Simulation summary

1. low-density non-crystalline InGaZnO4 (mass density 5.53 g/cm³), Zn atom (bonded to 4 O; 2.40 Å from the defect) at interstitial H (charge -1; as a hydroxyl; nearest metals Zn at 2.4 Å, Zn at 2.5 Å, Zn at 2.6 Å, In at 3.3 Å and Ga at 3.4 Å): DFT (r2SCAN) (remark: not checked against measurements; a learned potential made the glass; it may ionize in a larger cell; metals trap two of the electrons, and in HSE06 such forms are almost never as stable as charge +1; includes a lasting rearrangement of the glass; without the cell's charged background, about 0.2 eV higher per unit of positive charge; with the core hole its sign may differ) initial-state zinc 1s core-electron binding energy minus its mean value in the film without defects 0.43 eV, initial-state contribution to the Zn 1s binding energy shift, referenced to the same atom with no defect present 0.03 eV
2. amorphous In-Zn-O with In:Zn = 1:3, Zn atom (bonded to 4 O; to 5 O without the defect; 3.48 Å from the defect) at interstitial H (charge +1; as a hydroxyl; nearest metals Zn at 2.3 Å, In at 2.7 Å, Zn at 2.7 Å, Zn at 2.8 Å and In at 2.8 Å): DFT (r2SCAN) (remark: not checked against measurements; a learned potential made the glass; without the cell's charged background, about 0.2 eV higher per unit of positive charge; with the core hole its sign may differ) initial-state zinc 1s core-electron binding energy minus its mean value in the film without defects -0.11 eV, initial-state contribution to the Zn 1s binding energy shift, referenced to the same atom with no defect present 0.38 eV